First-principles data

When the thallium lead bismuth chloride TlPbBiCl$_6$ (P$\bar{3}$1c) is calculated with r2SCAN shifted to the HSE06 gap + SOC, the onset of direct absorption at 1 per μm is 2.90 eV, the calculated onset above band gap is 0.07 eV, the onset of direct absorption at 10 per μm is 3.55 eV, the direct absorption at 589 nm is 0.00 per μm and the efficiency of an ideal solar cell 0.5 μm thick by direct absorption is 5.5 %. We ran r2SCAN+U shifted to the HSE06 gap on CoTe$_2$O$_5$ (Pnma) and found that its onset of direct absorption at 1 per μm is 3.86 eV, its calculated onset above band gap is 0.15 eV, its onset of direct absorption at 10 per μm is 4.13 eV, its direct absorption at 589 nm is 0.00 per μm and its efficiency of an ideal solar cell 0.5 μm thick by direct absorption is 0.3 %. When EuPaO4 (R-3m) is calculated with r2SCAN shifted to the HSE06 gap, the onset of direct absorption at 1 per μm is 4.03 eV, the calculated onset above band gap is 0.25 eV, the onset of direct absorption at 10 per μm is 5.30 eV, the direct absorption at 589 nm is 0.00 per μm and the efficiency of an ideal solar cell 0.5 μm thick by direct absorption is 0.0 %. When Pb5Zr3Ti2O15 (R3m) is calculated with r2SCAN shifted to the HSE06 gap, the onset of direct absorption at 1 per μm is 3.91 eV, the calculated onset above band gap is 0.02 eV, the onset of direct absorption at 10 per μm is 4.42 eV, the direct absorption at 589 nm is 0.00 per μm and the efficiency of an ideal solar cell 0.5 μm thick by direct absorption is 0.1 %. We ran r2SCAN+rVV10 shifted to the HSE06 gap on Tl2HgZrCl6 (R3) and found that its onset of direct absorption at 1 per μm is 3.75 eV, its calculated onset above band gap is 0.02 eV, its onset of direct absorption at 10 per μm is 3.83 eV, its direct absorption at 589 nm is 0.00 per μm and its efficiency of an ideal solar cell 0.5 μm thick by direct absorption is 0.4 %. We ran r2SCAN+U shifted to the HSE06 gap on Ba$_2$FeB$_2$O$_6$ (P$\bar{1}$) and found that its onset of direct absorption at 1 per μm is 5.35 eV, its calculated onset above band gap is 1.29 eV, its onset of direct absorption at 10 per μm is 5.90 eV, its direct absorption at 589 nm is 0.00 per μm and its efficiency of an ideal solar cell 0.5 μm thick by direct absorption is 0.0 %. We ran r2SCAN shifted to the HSE06 gap + SOC on the potassium lithium bismuth chloride KLi$_2$BiCl$_6$ (R$\bar{3}$) and found that its onset of direct absorption at 1 per μm is 3.91 eV, its calculated onset above band gap is 0.03 eV, its onset of direct absorption at 10 per μm is 3.91 eV, its direct absorption at 589 nm is 0.00 per μm and its efficiency of an ideal solar cell 0.5 μm thick by direct absorption is 0.1 %. When EuH$_2$F$_4$ (Fddd) is calculated with r2SCAN shifted to the HSE06 gap, the onset of direct absorption at 1 per μm is 4.83 eV, the calculated onset above band gap is 1.66 eV, the onset of direct absorption at 10 per μm is 4.91 eV, the direct absorption at 589 nm is 0.00 per μm and the efficiency of an ideal solar cell 0.5 μm thick by direct absorption is 0.1 %. We ran r2SCAN+U shifted to the HSE06 gap on MnCoP$_4$O$_{12}$ (C2/c) and found that its onset of direct absorption at 1 per μm is 5.89 eV, its calculated onset above band gap is 1.06 eV, its onset of direct absorption at 10 per μm is 8.23 eV, its direct absorption at 589 nm is 0.00 per μm and its efficiency of an ideal solar cell 0.5 μm thick by direct absorption is 0.0 %. When C$_{14}$H$_{12}$N$_2$O$_4$Pb (P$\bar{1}$) is calculated with r2SCAN+rVV10 shifted to the HSE06 gap, the onset of direct absorption at 1 per μm is 3.59 eV, the calculated onset above band gap is 0.07 eV, the onset of direct absorption at 10 per μm is 3.80 eV, the direct absorption at 589 nm is 0.00 per μm and the efficiency of an ideal solar cell 0.5 μm thick by direct absorption is 0.9 %. We ran r2SCAN shifted to the HSE06 gap on Tl$_2$PtC$_4$N$_4$ (P2$_1$/c) and found that its onset of direct absorption at 1 per μm is 3.50 eV, its calculated onset above band gap is 0.13 eV, its onset of direct absorption at 10 per μm is 3.55 eV, its direct absorption at 589 nm is 0.00 per μm and its efficiency of an ideal solar cell 0.5 μm thick by direct absorption is 1.2 %. When Be2(BO3)I (R-3c) is calculated with r2SCAN shifted to the HSE06 gap, the onset of direct absorption at 1 per μm is 5.06 eV, the calculated onset above band gap is 0.10 eV, the onset of direct absorption at 10 per μm is 5.93 eV, the direct absorption at 589 nm is 0.00 per μm and the efficiency of an ideal solar cell 0.5 μm thick by direct absorption is 0.0 %. When double perovskite FeSr$_2$SbO$_6$ (P2$_1$/c) is calculated with r2SCAN+U shifted to the HSE06 gap, the onset of direct absorption at 1 per μm is 3.92 eV, the calculated onset above band gap is 0.44 eV, the onset of direct absorption at 10 per μm is 4.12 eV, the direct absorption at 589 nm is 0.00 per μm and the efficiency of an ideal solar cell 0.5 μm thick by direct absorption is 0.1 %. When Na2Li2PtO4 (C2/m) is calculated with r2SCAN shifted to the HSE06 gap, the onset of direct absorption at 1 per μm is 3.63 eV, the calculated onset above band gap is 0.52 eV, the onset of direct absorption at 10 per μm is 4.43 eV, the direct absorption at 589 nm is 0.00 per μm and the efficiency of an ideal solar cell 0.5 μm thick by direct absorption is 1.1 %. We ran r2SCAN+U+rVV10 shifted to the HSE06 gap on CsMnCl3 (R-3m) and found that its onset of direct absorption at 1 per μm is 5.37 eV, its calculated onset above band gap is 0.00 eV, its onset of direct absorption at 10 per μm is 5.87 eV, its direct absorption at 589 nm is 0.00 per μm and its efficiency of an ideal solar cell 0.5 μm thick by direct absorption is 0.0 %. When SmSbO$_4$ (P2$_1$/c) is calculated with r2SCAN shifted to the HSE06 gap (remark: 4f levels left out), the onset of direct absorption at 1 per μm is 4.48 eV, the calculated onset above band gap is 0.23 eV, the onset of direct absorption at 10 per μm is 5.26 eV, the direct absorption at 589 nm is 0.00 per μm and the efficiency of an ideal solar cell 0.5 μm thick by direct absorption is 0.0 %. When PrLaH$_2$Cl$_4$ (P$\bar{6}$m2) is calculated with r2SCAN+rVV10 shifted to the HSE06 gap (remark: 4f levels left out), the onset of direct absorption at 1 per μm is 5.48 eV, the calculated onset above band gap is 0.06 eV, the onset of direct absorption at 10 per μm is 5.53 eV, the direct absorption at 589 nm is 0.00 per μm and the efficiency of an ideal solar cell 0.5 μm thick by direct absorption is 0.0 %. When Fe$_3$Ba$_2$HP$_6$O$_{22}$ (P$\bar{1}$) is calculated with r2SCAN+U shifted to the HSE06 gap, the onset of direct absorption at 1 per μm is 4.04 eV, the calculated onset above band gap is 0.02 eV, the onset of direct absorption at 10 per μm is 4.38 eV, the direct absorption at 589 nm is 0.00 per μm and the efficiency of an ideal solar cell 0.5 μm thick by direct absorption is 0.0 %. When GeF3 (R-3) is calculated with r2SCAN shifted to the HSE06 gap, the onset of direct absorption at 1 per μm is 5.95 eV, the calculated onset above band gap is 0.18 eV, the onset of direct absorption at 10 per μm is 6.09 eV, the direct absorption at 589 nm is 0.00 per μm and the efficiency of an ideal solar cell 0.5 μm thick by direct absorption is 0.0 %. We ran r2SCAN+rVV10 shifted to the HSE06 gap on C$_{14}$H$_{18}$ClNO$_3$ (P$\bar{1}$) and found that its onset of direct absorption at 1 per μm is 3.57 eV, its calculated onset above band gap is 0.04 eV, its onset of direct absorption at 10 per μm is 4.43 eV, its direct absorption at 589 nm is 0.00 per μm and its efficiency of an ideal solar cell 0.5 μm thick by direct absorption is 0.9 %. We ran r2SCAN shifted to the HSE06 gap on Zr2ON2 (I4/mmm) and found that its onset of direct absorption at 1 per μm is 3.05 eV, its calculated onset above band gap is 0.36 eV, its onset of direct absorption at 10 per μm is 3.39 eV, its direct absorption at 589 nm is 0.00 per μm and its efficiency of an ideal solar cell 0.5 μm thick by direct absorption is 3.4 %. We ran r2SCAN+rVV10 shifted to the HSE06 gap on the cesium lithium indium bromide CsLiInBr$_3$ (P2$_1$/m) and found that its onset of direct absorption at 1 per μm is 4.04 eV, its calculated onset above band gap is 0.37 eV, its onset of direct absorption at 10 per μm is 4.20 eV, its direct absorption at 589 nm is 0.00 per μm and its efficiency of an ideal solar cell 0.5 μm thick by direct absorption is 0.1 %. We ran r2SCAN shifted to the HSE06 gap on ordered Rb$_{0.5}$Li$_{1.5}$Se (C2/m) and found that its onset of direct absorption at 1 per μm is 3.62 eV, its calculated onset above band gap is 0.11 eV, its onset of direct absorption at 10 per μm is 4.47 eV, its direct absorption at 589 nm is 0.00 per μm and its efficiency of an ideal solar cell 0.5 μm thick by direct absorption is 0.8 %. We ran r2SCAN shifted to the HSE06 gap + SOC on Pb$_2$RaBrF$_5$ (P4/nmm) and found that its onset of direct absorption at 1 per μm is 4.16 eV, its calculated onset above band gap is 0.27 eV, its onset of direct absorption at 10 per μm is 4.58 eV, its direct absorption at 589 nm is 0.00 per μm and its efficiency of an ideal solar cell 0.5 μm thick by direct absorption is 0.0 %. When C30H46 (P-1) is calculated with r2SCAN+rVV10 shifted to the HSE06 gap, the onset of direct absorption at 1 per μm is 5.36 eV, the calculated onset above band gap is 0.10 eV, the onset of direct absorption at 10 per μm is 5.36 eV, the direct absorption at 589 nm is 0.00 per μm and the efficiency of an ideal solar cell 0.5 μm thick by direct absorption is 0.0 %. When TaRbH$_2$Cl$_8$ (P$\bar{1}$) is calculated with r2SCAN+rVV10 shifted to the HSE06 gap, the onset of direct absorption at 1 per μm is 4.15 eV, the calculated onset above band gap is 0.10 eV, the onset of direct absorption at 10 per μm is 4.28 eV, the direct absorption at 589 nm is 0.00 per μm and the efficiency of an ideal solar cell 0.5 μm thick by direct absorption is 0.0 %. We ran r2SCAN shifted to the HSE06 gap on β-ZrBaF$_6$ and found that its onset of direct absorption at 1 per μm is 8.90 eV, its calculated onset above band gap is 0.18 eV, its onset of direct absorption at 10 per μm is 9.17 eV, its direct absorption at 589 nm is 0.00 per μm and its efficiency of an ideal solar cell 0.5 μm thick by direct absorption is 0.0 %. When C$_{16}$H$_{32}$N$_2$O$_9$ (C2) is calculated with r2SCAN+rVV10 shifted to the HSE06 gap, the onset of direct absorption at 1 per μm is 6.76 eV, the calculated onset above band gap is 0.13 eV, the onset of direct absorption at 10 per μm is 8.20 eV, the direct absorption at 589 nm is 0.00 per μm and the efficiency of an ideal solar cell 0.5 μm thick by direct absorption is 0.0 %. When C$_{12}$H$_{12}$B$_2$N$_4$ (P2$_1$/c) is calculated with r2SCAN+rVV10 shifted to the HSE06 gap, the onset of direct absorption at 1 per μm is 4.13 eV, the calculated onset above band gap is 0.13 eV, the onset of direct absorption at 10 per μm is 4.13 eV, the direct absorption at 589 nm is 0.00 per μm and the efficiency of an ideal solar cell 0.5 μm thick by direct absorption is 0.0 %. We ran r2SCAN+U shifted to the HSE06 gap on MoNaP$_2$O$_7$ (P2$_1$/c) and found that its onset of direct absorption at 1 per μm is 4.32 eV, its calculated onset above band gap is 0.25 eV, its onset of direct absorption at 10 per μm is 6.11 eV, its direct absorption at 589 nm is 0.00 per μm and its efficiency of an ideal solar cell 0.5 μm thick by direct absorption is 0.0 %. When MgZnNiF6 (P-31c) is calculated with r2SCAN+U shifted to the HSE06 gap, the onset of direct absorption at 1 per μm is 6.59 eV, the calculated onset above band gap is 0.06 eV, the onset of direct absorption at 10 per μm is 7.26 eV, the direct absorption at 589 nm is 0.00 per μm and the efficiency of an ideal solar cell 0.5 μm thick by direct absorption is 0.0 %. We ran r2SCAN+rVV10 shifted to the HSE06 gap on UBr2F2 (C2/m, monoclinic) and found that its onset of direct absorption at 1 per μm is 3.12 eV, its calculated onset above band gap is 0.04 eV, its onset of direct absorption at 10 per μm is 4.87 eV, its direct absorption at 589 nm is 0.00 per μm and its efficiency of an ideal solar cell 0.5 μm thick by direct absorption is 3.1 %.